Computed values

Formula  Space group  Case  Method  Remark  Result
amorphous indium gallium oxide with an atomic In:Ga ratio of 2:1  -  In atom (bonded to 6 O at 2.15 to 2.20 Å), quenched, defect-free, sample ID 6  HSE06 on r2SCAN geometries  such values missed their lab check, which had only other elements; a learned potential made the glass; the sign means little, as η is near 1  ¹¹⁵In C_Q -69 MHz
hydroxylated monoclinic ZrO2(-111), with 4.5 bridging OH per nm²  -  surface Zr atom (bonded to 6 O, and to F of the adsorbate; 1.6 Å below the adsorbate-free surface's top heavy atom) beside intact adsorbed BF3, coverage 0.75 per nm²  HSE06 ΔSCF on r2SCAN+rVV10 geometries  its lab check passed, but had no case like this; a bond of the surface opens; less sure for a transition metal in a compound  XPS chemical shift of Zr 3d5/2 from the substrate component 0.28 eV
4H-SiC  P63mc  Ba on C's site, 4H polytype, hexagonal (h) C site, charge +2, 2 unpaired electrons, no free-carrier scattering, 1e20 defects/cm³  r2SCAN + T-matrix and Boltzmann transport  this method missed its lab check on dopants that give free carriers; the defect's scattering is probably a little low; leaves out scattering by the defect's spin or reorientation  phonon thermal conductivity normal to the c-axis at room temperature 135 W/m-K; lattice thermal conductivity along the c axis at room temperature 121 W/m-K
reaction SiH3CH3* → CH3* + SiH3* on Ru/Si-terminated CsCl-type RuSi(110) precovered with 2.1 tmm per nm²  -  0.97 nm² cell, tmm: trimethylenemethane  harmonic transition-state theory on r2SCAN+rVV10//rev-vdW-DF2  the same calculation in rev-vdW-DF2 missed its lab check on clean surfaces' barriers; it may split as it lands; the surface itself rearranges  log10 kf(200 °C) in s⁻¹ -10.2; log10 kf(300 °C) in s⁻¹ -6.2; log10 kf(400 °C) in s⁻¹ -3.4
amorphous In-Ga-Zn oxide (In:Ga:Zn = 1:4:1)  -  O atom (bonded to 1 In, 1 Ga and 2 Zn; 3.26 Å from the defect) at an O vacancy (charge 0; the missing O was bonded to 3 Ga; nearest metals Ga at 1.2 Å, Ga at 1.7 Å, Ga at 3.0 Å, Zn at 3.1 Å and Ga at 3.5 Å)  HSE06 on r2SCAN geometries  such values missed their lab check; a learned potential made the glass  electric quadrupole coupling constant C_Q of the O-17 nucleus 3.89 MHz
bare, unpassivated (001) surface of the C54 polymorph of TiSi₂  -  C atom (in C3CoO3; bonded to O and Co, and to Ti of the surface; one of 2 alike) of reacted Co(CO)3(NO) (split into C3CoO3 (on Si and Ti), N (on Si and Ti) and O (on Si and Ti)), areal coverage of 0.64 per square nanometer  RPBE ΔSCF on r2SCAN+rVV10 geometries  not checked against measurements; the thin slab distorts; the surface is metastable, as it has a lower form; other products may be lower  C 1s CLS with the bare substrate's work function added, vs. gaseous Co(CO)₃(NO) (C site bonded to O and Co) -3.85 eV
non-crystalline In–Ga–Zn oxide with [In]:[Ga]:[Zn] = 2:1:1  -  O atom (of a hydroxyl; neighbours Zn at 2.00 Å (which has 4 O), In at 2.26 Å (5 O), In at 2.40 Å (5 O); H at 0.983 Å; 0.98 Å from the defect) at interstitial H (charge +1; as a hydroxyl; nearest metals Zn at 2.6 Å, In at 2.7 Å, In at 3.0 Å, In at 3.0 Å and In at 3.0 Å)  r2SCAN with a full core hole  such values missed their lab check; a learned potential made the glass; includes a lasting rearrangement of the glass  O K-edge onset energy relative to that of the same atom in the defect-free cell 1.82 eV; defect-induced shift of the same atom's O K-edge absorption centroid 1.18 eV
rhombohedral InGaZnO₄ (R3m) with As substituting for 11.1% of the Zn (1.4×10²¹ dopants per cm³)  -  Ga/Zn layered crystal (distinct Ga and Zn layers), neutral dopant superlattice, pristine r2SCAN lattice constants, dopant site symmetry 1, without spin-orbit coupling  DFT-r2SCAN  not checked against measurements; another form is close in energy, and other methods may prefer it  Fermi energy measured from the bottom of the conduction band in the dopant-free host with as many added electrons and a uniform neutralizing background 1.344 eV
Ge(111), with one H on each top Ge atom  -  band of the symmetric C-H stretch of CH3 bonded to Si (3 modes per cell) at the reacting site after the step Ge-H* + SiMe3(NMe2) → Ge-SiMe3* + HNMe2, 1.2 nm² cell  DFT-PBEsol  the product may have lower forms  mean length of the bonds involved in the stretch 1.104 Å
HF₂⁻-induced splitting of Ti(OH)₃-OTi(OH)₃ (TiO₂ model cluster) at its Ti–O bond under aqueous conditions  -  no further explicit waters, etchant at 1 mol/L, a path on which the metal first binds the new group  B3LYP-D4/C-PCM  this method missed its lab check; the metal has fewer neighbors than in many solids, so may react far more easily than its film; the metal may hold too few waters; with so few waters the barrier may be far off; ωB97M-V's barriers on metals are below measured ones; forms with a further bridge, which can be much lower, were left out  Gibbs free energy at 25 °C of the upper point relative to the lower point (points taken from the ωB97M-V barrier) 54.7 kJ/mol
alpha-Al₂O₃  -  Ga_Al-Cl_O, charge -1, atom: Cl with 3 Al at 2.13 to 2.23 Å, 1 Ga at 2.55 Å and 4 O at 2.69 to 2.74 Å, part of the defect  DFT-r2SCAN  -  Cl Bader charge q (ground state) -0.90 e
amorphous Ga-Zn oxide (Ga:Zn = 5:1)  -  Ga atom (bonded to 4 O at 1.81 to 1.93 Å), defect-free, quenched sample 3  DFT-r2SCAN  such values missed their lab check; a learned potential made the glass; the sign means little, as η is near 1  ⁷¹Ga quadrupolar coupling constant C_Q 20.2 MHz; asymmetry parameter η of the electric field gradient tensor 0.94
Si_W–V_S complex in free-standing monolayer 2H-WS₂  -  -  rev-vdW-DF2  not checked against measurements  formation energy when neutral (from diamond-structure Si, bcc W and α-S) 5.57 eV
alpha-quartz SiO2  P3221  Mg on Si's site next to interstitial Cu, charge -1, atom: O with 1 Si at 1.58 Å, 1 Mg at 1.95 Å and 1 Cu at 1.98 Å, 2.0 Å from the defect  DFT-r2SCAN  -  O Bader charge q (ground state) -1.55 e; Bader charge difference Δq of O (defective minus pristine crystal) 0.08 e
subsurface interstitial O under the Mo/Si-terminated tetragonal MoSi₂(110) surface  -  O coverage of 1.9 atoms/nm², most favorable site at most 2.15 Å beneath the surface  BEEF-vdW on rescaled rev-vdW-DF2 geometries  the same calculation in rev-vdW-DF2 missed its lab check on pure metals; a host atom moved far off its site  O absorption energy relative to H₂O(g) − H₂(g) (negative if exothermic) 1.41 eV; relative energy vs. surface O 2.34 eV
parallel bilayer of GaSe-type InS on ZrSe2 in AbC CaaC stacking  -  anion positions in capital letters, lowest plane first, strained to remove the lattice mismatch  rev-vdW-DF2  not checked against measurements  electrostatic potential difference (vacuum above minus vacuum below) 75.5 mV
HfZrO₄  Pc, monoclinic  Ta_Hf-Ga_Hf, polar orthorhombic phase, Hf and Zr in alternate (001) planes, charge +1, spin 1/2, about C1 symmetry, nucleus: Ta with 7 O at 1.92 to 2.27 Å, part of the defect, 4.22 Å from the atom with the most spin  DFT-HSE06  transition-metal guests' couplings missed their lab check; a lower, rearranged state exists; the isotropic part lacks core polarization; in a test radical the isotropic part was over 25% off the all-electron value  dipolar hyperfine coupling constant of ¹⁸¹Ta (T in A∥ = a_iso + 2T) 0.39 MHz
Mo_i in amorphous CaMgSi₂O₆  -  charge +3 e, most stable site in each amorphous cell, cell-averaged  DFT-r2SCAN  this method missed its lab check; a learned potential made the glass  shortest Mo–X distance (X = any atom) 2.08 Å
third transition state in the aqueous cleavage of the Si-B bond of Si(OH)3-BH3⁻ (a cluster model of boron-doped silicon) by F⁻  -  3 further explicit waters, etchant at 1 mol/L, dissociative path; at this point: Si-F forms  B3LYP-D4/C-PCM  continuum solvation is poor at so high a charge  Si–B_LG distance (LG: leaving group) 2.780 Å; abs(ν_imag) 173 cm-1; internuclear distance of the nascent Si–F bond 2.389 Å; angle θ between the incipient bond and the bond to the leaving group (LG) 154 deg
non-crystalline In–Ga–Zn oxide with [In]:[Ga]:[Zn] = 2:1:3  -  In atom (bonded to 5 O; to 6 O without the defect; 2.42 Å from the defect) at an O vacancy (charge 0; the missing O was bonded to 3 In and 1 Zn; nearest metals In at 1.9 Å, Zn at 2.3 Å, In at 2.4 Å, In at 2.5 Å and Zn at 2.8 Å)  DFT-r2SCAN  such values missed their lab check, which had only other elements; a learned potential made the glass; it may ionize in a larger cell  ¹¹⁵In C_Q 173 MHz; asymmetry parameter η of the electric field gradient tensor 0.62
Ta₄N₃  I4/mmm, tetragonal  interstitial gallium diffusion, vacancy-ordered rock-salt structure  DFT-r2SCAN  -  QTAIM (Bader) net atomic charge of Ga at the saddle point -0.69 e; Ga magnetic moment at the saddle point 0 Bohr magnetons; relaxation volume at the saddle point 18.9 Å^3; shortest Ga–Ta separation in the transition-state geometry 2.22 Å; shortest Ga–N separation in the transition-state geometry 2.72 Å
a single Cu adatom at a B step (with a triangular microfacet) of Os(0001)  -  -  RPBE  the same calculation in r2SCAN+rVV10 missed its lab check on barriers  Ed on the upper terrace (hop mechanism) 0.136 eV; hopping activation energy along the base of the step 0.439 eV; hopping barrier for interlayer transport down the step, measured from the upper-edge site 0.381 eV; step-edge (Ehrlich–Schwoebel) barrier for interlayer hopping, descent saddle minus terrace saddle 0.245 eV
an extra Ga atom in amorphous LaAlO3  -  charge +2, mean over cells' lowest sites  DFT-r2SCAN  this method missed its lab check; a learned potential made the glass  shortest Ga–X distance (X = any atom) 1.88 Å
single Zn-for-Si substitution 2.6 Å under the mixed Si–Ti termination of Ti₅Si₃(0001)  -  -  RPBE on rescaled rev-vdW-DF2 geometries  the same calculation in rev-vdW-DF2 missed its lab check on pure metals  E_sub (Zn replacing Si, solid Zn and Si as references) 1.68 eV; ΔE_seg (this site minus the equivalent site at 5.1 Å depth) -0.10 eV